Formula & System & Method & Remark & Result \\
\hline
a-In–Ga–Zn–O with cation ratio In:Ga:Zn = 1:4:1 & Ga atom (neighbours O at 1.81, 1.87, 1.93, 2.03 and 2.05 Å; nearest metal Ga at 2.88 Å; 2.51 Å from the defect) at interstitial H (charge +1; as a hydroxyl; nearest metals Ga at 2.5 Å, Ga at 2.5 Å, Ga at 2.8 Å, Ga at 2.8 Å and In at 3.0 Å) & r2SCAN & such values missed their lab check; a learned potential made the glass & ⁷¹Ga QCC (C_Q) -22.2 MHz; quadrupolar asymmetry 0.01 \\
a-Ga-Zn-O (cation ratio Ga:Zn = 5:1) & Ga atom (bonded to 5 O; 2.43 Å from the defect) at interstitial H (charge +1; as a hydroxyl; nearest metals Ga at 2.4 Å, Ga at 2.4 Å, Ga at 2.4 Å, Ga at 2.5 Å and Ga at 2.9 Å) & LAK on r2SCAN geometries & such values missed their lab check; a learned potential made the glass & ⁷¹Ga QCC (C_Q) 17.0 MHz \\
a-Ga-Zn-O (cation ratio Ga:Zn = 2:1) & Ga atom (with a share of the trapped electrons; neighbours O at 1.88, 1.93 and 1.98 Å; H at 2.05 Å; nearest metal Ga at 2.42 Å; 1.47 Å from the defect) at an O vacancy holding one H (charge -1; as H on metal; the missing O was bonded to 3 Ga; nearest metals Ga at 1.5 Å, Ga at 1.7 Å, Ga at 2.1 Å, Zn at 3.6 Å and Ga at 3.6 Å) & LAK on r2SCAN geometries & such values missed their lab check; a learned potential made the glass; metals trap two of the electrons & ⁷¹Ga QCC (C_Q) -25.7 MHz; quadrupolar asymmetry 0.53 \\
a-In-Ga-O (cation ratio In:Ga = 1:2) & Ga atom (bonded to 5 O at 1.87 to 1.98 Å) (the lower in coupling of 2 such), quenched sample no. 7, free of defects & LAK on r2SCAN geometries & such values missed their lab check; a learned potential made the glass & ⁷¹Ga QCC (C_Q) 10.3 MHz \\
amorphous In-Ga oxide (In:Ga = 1:5) & Ga atom (bonded to 4 O; 3.76 Å from the defect) at an O vacancy holding two H (charge +2; as one H on metal and a hydroxyl; the missing O was bonded to 3 Ga; nearest metals Ga at 1.9 Å, Ga at 1.9 Å, Ga at 3.1 Å, Ga at 3.8 Å and Ga at 3.9 Å) & r2SCAN & such values missed their lab check; a learned potential made the glass; the sign means little, as η is near 1 & ⁷¹Ga QCC (C_Q) -18.4 MHz; quadrupolar asymmetry 0.99 \\
a-Ga-Zn-O (cation ratio Ga:Zn = 1:1) & Ga atom (bonded to 4 O; 3.49 Å from the defect) at an O vacancy holding one H (charge -1; as H on metal; the missing O was bonded to 2 Ga and 1 Zn; nearest metals Ga at 1.9 Å, Zn at 2.1 Å, Ga at 2.6 Å, Zn at 3.0 Å and Zn at 3.1 Å) & r2SCAN & such values missed their lab check; a learned potential made the glass; metals trap two of the electrons & ⁷¹Ga QCC (C_Q) 16.8 MHz; quadrupolar asymmetry 0.79 \\
am-Ga2O3 & Ga atom (bonded to 4 O; 3.76 Å from the defect) at an O vacancy holding two H (charge +2; as one H on metal and a hydroxyl; the missing O was bonded to 3 Ga; nearest metals Ga at 1.7 Å, Ga at 2.1 Å, Ga at 2.9 Å, Ga at 3.3 Å and Ga at 3.4 Å) & HSE06 on r2SCAN geometries & such values missed their lab check; a learned potential made the glass & ⁷¹Ga QCC (C_Q) -27.3 MHz \\
a-In–Ga–Zn–O with cation ratio In:Ga:Zn = 2:3:1 & Ga atom (bonded to 4 O; 3.64 Å from the defect) at interstitial H (charge +1; as a hydroxyl; nearest metals Ga at 2.5 Å, Ga at 2.6 Å, Ga at 2.6 Å, Zn at 2.7 Å and In at 2.8 Å) & r2SCAN & such values missed their lab check; a learned potential made the glass & ⁷¹Ga QCC (C_Q) 15.5 MHz; quadrupolar asymmetry 0.83 \\